Simulation summary

formula & system & functional & remark & result \\
\hline
reaction Ru(dmbd)(CO)3* + O* → Ru(CH3C(CH)C(CH2)CH3)(CO)3* + OH* on Ru(10-15) precovered with 5.9 O per nm² & 1.69 nm² cell, dmbd: 2,3-dimethylbutadiene & rev-vdW-DF2 & this method missed its lab check on clean surfaces' barriers; the layer rearranges into a higher form than its reference, and a lower one may exist; the search may have missed a lower arrangement of the layer; only an estimate, as no saddle converged & reaction barrier referenced to the separately adsorbed reactants 1.86 eV \\
Si(100)-(2×1), with one OH and one H on each dimer, and every OH on the same side of the row & etch step (*Si)2(*SiH)Si(OH) + HF(g) + HF(g) → (*Si)2SiF(OH) + *SiH2 + HF(g) (HF breaking the Si-Si dimer bond, with a second HF as the proton's relay), 1.18 nm² cell & HSE06-D3(BJ)//r2SCAN+rVV10 & r2SCAN+rVV10 missed its lab check on barriers; a higher saddle may lie on the way; the surface is metastable, as it has a lower form & activation barrier relative to the adsorbed state 2.12 eV; saddle-point energy relative to the separated reactants 0.75 eV; barrier for the reverse step, starting from the adsorbed products 2.48 eV \\
(10-10) face of beta-Si₃N₄ carrying 4.5 NH₂ and 4.5 NH groups per square nanometer & etch step (*N)SiF3 + H2O(g) → *NH + SiF3(OH)(g) (H2O breaking the last Si-N back bond; once the site has reacted with 2 HF; the site also has a dative bond to *NH2), 1.32 nm² slab model & transition-state theory on HSE06-D3(BJ)//r2SCAN+rVV10 with a ωB97M-V cluster correction & r2SCAN+rVV10 missed its lab check on barriers; a higher saddle may lie on the way & log10(r/s⁻¹) for barrier crossing per vacant site from the gas at 1 Torr and 25 °C -3.3; log10(r/s⁻¹) for barrier crossing per vacant site from the gas at 1 Torr and 250 °C -1.2; log10(r/s⁻¹) for barrier crossing per vacant site from the gas at 1 Torr and 600 °C -0.1; common logarithm of the rate coefficient in s⁻¹ for crossing the barrier from the adsorbed state at 25 °C -2.6; common logarithm of the rate coefficient in s⁻¹ for crossing the barrier from the adsorbed state at 250 °C 3.5; common logarithm of the rate coefficient in s⁻¹ for crossing the barrier from the adsorbed state at 600 °C 6.7 \\
amorphous indium gallium oxide with an atomic In:Ga ratio of 1:2 & O atom (of a hydroxyl; neighbours Ga at 1.96 Å (which has 4 O), Ga at 2.23 Å (5 O), In at 2.38 Å (6 O); H at 0.970 Å; 0.97 Å from the defect) at an O vacancy holding two H (charge +2; as one H on metal and a hydroxyl; the missing O was bonded to 3 Ga; nearest metals Ga at 1.8 Å, Ga at 2.3 Å, Ga at 2.7 Å, Ga at 3.0 Å and Ga at 3.0 Å) & LAK on r2SCAN geometries & such values missed their lab check; a learned potential made the glass; the sign means little, as η is near 1 & electric quadrupole coupling constant C_Q of the O-17 nucleus -6.64 MHz; asymmetry η_Q of the quadrupole coupling tensor 0.82 \\
HfF4(100) & ligand transfer F* + SiCl3(CH3) → Cl* + SiFCl2(CH3), which hands Cl to a top Hf atom (originally bonded to 6 F), 1.52 nm² cell & RPBE//r2SCAN+rVV10 & r2SCAN+rVV10 missed its lab check on barriers & activation barrier relative to the adsorbed state 0.80 eV; saddle-point energy relative to the separated reactants 1.32 eV; barrier for the reverse step, starting from the adsorbed products 0.65 eV \\
amorphous mixed oxide of indium, gallium and zinc in the atomic proportions 3:2:1 & O atom (bonded to 3 In and 1 Ga; 3.84 Å from the defect) at an O vacancy holding one H (charge -1; as H on metal; the missing O was bonded to 1 In, 1 Ga and 1 Zn; nearest metals In at 1.7 Å, Ga at 1.8 Å, Ga at 2.7 Å, Ga at 3.1 Å and In at 3.7 Å) & HSE06 on r2SCAN geometries & such values missed their lab check; a learned potential made the glass; metals trap two of the electrons, and in HSE06 such forms are almost never as stable as charge +1; includes a lasting rearrangement of the glass & electric quadrupole coupling constant C_Q of the O-17 nucleus -2.19 MHz \\
baddeleyite-type hafnium(IV) oxide & Ba_Hf-Ta_Hf pair, spin state with total moment 0 μB for defect charge -1 and 1 μB for defect charge -2 & DD-r2SCAN & such values missed their lab check & vertical emission energy for recombination of a conduction band electron with the defect in charge state -1 0.20 eV; vertical optical ionization energy, electron to the conduction band, initial charge state -2 2.19 eV \\
gas-phase dissociation SbCl2(OSiMe3)⁺ → SbCl2⁺ + OSiMe3 & - & ωB97M-V//ωB97X-D3(BJ) & not checked against measurements & reaction energy for dissociation at 0 K 2.97 eV \\